Calculated properties

With r²SCAN, we obtain for Sb2O5 (C2/c) (at 300 K) a phonon frequency below which 50% of the heat is carried of 75 cm-1 and a phonon frequency below which 90% of the heat is carried of 170 cm-1.

With r²SCAN, we obtain for NaCa2IO6 (P21/c) (at 600 K) a phonon frequency below which 50% of the heat is carried of 62 cm-1 and a phonon frequency below which 90% of the heat is carried of 240 cm-1.